harmonic transition-state theory on optB88-vdW//rev-vdW-DF2 run on the reaction N2H4* + O* → NH2NH* + OH* on Ru(0001) precovered with 9.8 O per nm², 1.02 nm² cell (remark: the same calculation in rev-vdW-DF2 missed its lab check on clean surfaces' barriers; the layer rearranges into a higher form than its reference, and a lower one may exist) finished: lg(kf/s⁻¹) at 200 °C, site-normalised, unit coverages = 5.6, lg(kf/s⁻¹) at 300 °C, site-normalised, unit coverages = 6.8, lg(kf/s⁻¹) at 400 °C, site-normalised, unit coverages = 7.7, log10(k_rev/s⁻¹) at 300 °C, per site at unit coverages = 5.3
harmonic transition-state theory on rev-vdW-DF2 run on reaction N(CH3)2* → CH3NCH2* + H* on Si-terminated ZrSi2(021) (axes c < a < b) (remark: this method missed its lab check on barriers) finished: 200 °C forward rate constant, log10(k/s⁻¹) = 1.1, 300 °C forward rate constant, log10(k/s⁻¹) = 3.2, 400 °C forward rate constant, log10(k/s⁻¹) = 4.7, log10(k_rev/s⁻¹) at 300 °C, per site at unit coverages = 5.0
harmonic transition-state theory on optB88-vdW//rev-vdW-DF2 run on CH2OH* → HCHO* + H* step on the Si-terminated IrSi(011) slab (axes b < a < c) (remark: the same calculation in rev-vdW-DF2 missed its lab check on barriers) finished: 200 °C forward rate constant, log10(k/s⁻¹) = 8.8, 300 °C forward rate constant, log10(k/s⁻¹) = 9.5, 400 °C forward rate constant, log10(k/s⁻¹) = 9.9, log10(k_rev/s⁻¹) at 300 °C, per site at unit coverages = 3.0
harmonic transition-state theory on rev-vdW-DF2 run on CH3CH(ads) → CH3C(ads) + H(ads) on Si-terminated C54-phase TiSi2(111) (remark: this method missed its lab check on barriers) finished: 200 °C forward rate constant, log10(k/s⁻¹) = 8.1, 300 °C forward rate constant, log10(k/s⁻¹) = 9.0, 400 °C forward rate constant, log10(k/s⁻¹) = 9.6, log10(k_rev/s⁻¹) at 300 °C, per site at unit coverages = 8.6
harmonic transition-state theory on rev-vdW-DF2 run on the reaction MoO2Br2* + H* → MoO2Br* + HBr* on Si-terminated Mo3Si(110) (remark: this method missed its lab check on barriers; only an estimate, as no saddle converged) finished: lg(kf/s⁻¹) at 200 °C, site-normalised, unit coverages = -2.2, lg(kf/s⁻¹) at 300 °C, site-normalised, unit coverages = 0.9, lg(kf/s⁻¹) at 400 °C, site-normalised, unit coverages = 3.1, log10(k_rev/s⁻¹) at 300 °C, per site at unit coverages = 8.4
harmonic transition-state theory on RPBE//rev-vdW-DF2 run on the reaction Al(C2H5)F* → Al(C2H5)* + F* on Al-terminated γ-TiAl(110) finished: 200 °C forward rate constant, log10(k/s⁻¹) = 9.8, 300 °C forward rate constant, log10(k/s⁻¹) = 10.4, 400 °C forward rate constant, log10(k/s⁻¹) = 10.8, log10(k_rev/s⁻¹) at 300 °C, per site at unit coverages = 12.6
harmonic transition-state theory on rev-vdW-DF2 run on reaction MoOCl4* + Si* → MoOCl3* + SiCl* on Mo/Si-terminated tetragonal MoSi2(110) (remark: this method missed its lab check on barriers; the barrier may be too low, as DFT didn't follow the whole path) finished: lg(kf/s⁻¹) at 200 °C, site-normalised, unit coverages = 3.2, lg(kf/s⁻¹) at 300 °C, site-normalised, unit coverages = 4.8, lg(kf/s⁻¹) at 400 °C, site-normalised, unit coverages = 5.9, log10(k_rev/s⁻¹) at 300 °C, per site at unit coverages = 1.3
harmonic transition-state theory on r2SCAN+rVV10//rev-vdW-DF2 run on elementary step CCHCHC(C)CHC* + * → CCHCHCC* + CHC* on Rh(211) (remark: the same calculation in rev-vdW-DF2 missed its lab check on barriers; the slab's lower magnetic state isn't used) finished: 200 °C forward rate constant, log10(k/s⁻¹) = 1.5, 300 °C forward rate constant, log10(k/s⁻¹) = 3.6, 400 °C forward rate constant, log10(k/s⁻¹) = 5.1, log10(k_rev/s⁻¹) at 300 °C, per site at unit coverages = -2.5
harmonic transition-state theory on rev-vdW-DF2 run on reaction Al(N(CH3)2)(dmap)* → Al(N(CH3)2)* + dmap* on Al/Ni-terminated NiAl(110), dmap: 1-dimethylamino-2-propoxide (remark: this method missed its lab check on barriers; a much lower path may exist; DFT didn't follow the whole path) finished: 200 °C forward rate constant, log10(k/s⁻¹) = -3.9, 300 °C forward rate constant, log10(k/s⁻¹) = -0.7, 400 °C forward rate constant, log10(k/s⁻¹) = 1.5, log10(k_rev/s⁻¹) at 300 °C, per site at unit coverages = 7.0
harmonic transition-state theory on RPBE//rev-vdW-DF2 run on breakdown of B2 already adsorbed on mixed cobalt/silicon-terminated CoSi(100) into 2 adsorbed boron atoms (remark: the surface itself rearranges; the saddle has no imaginary mode on a rigid slab; a lower path, on which other bonds change too, may exist; the barrier may be far too high, as the path may not begin at the reactant's lowest pose) finished: 200 °C forward rate constant, log10(k/s⁻¹) = -7.5, 300 °C forward rate constant, log10(k/s⁻¹) = -3.9, 400 °C forward rate constant, log10(k/s⁻¹) = -1.4
harmonic transition-state theory on rev-vdW-DF2 run on decomposition of chemisorbed or physisorbed CCHCHCHC to surface-bound CCHCHCC and H on Al/Sc-terminated Al3Sc(111) (remark: this method missed its lab check on barriers; a much lower path may exist) finished: 200 °C forward rate constant, log10(k/s⁻¹) = 1.9, 300 °C forward rate constant, log10(k/s⁻¹) = 3.8, 400 °C forward rate constant, log10(k/s⁻¹) = 5.2, log10(k_rev/s⁻¹) at 300 °C, per site at unit coverages = 5.9
harmonic transition-state theory on r2SCAN+rVV10//rev-vdW-DF2 run on reaction IrO(Cp)* → Ir(Cp)* + O* on Ir(211) (remark: the same calculation in rev-vdW-DF2 missed its lab check on barriers) finished: 200 °C forward rate constant, log10(k/s⁻¹) = 8.7, 300 °C forward rate constant, log10(k/s⁻¹) = 9.4, 400 °C forward rate constant, log10(k/s⁻¹) = 9.9, log10(k_rev/s⁻¹) at 300 °C, per site at unit coverages = 1.4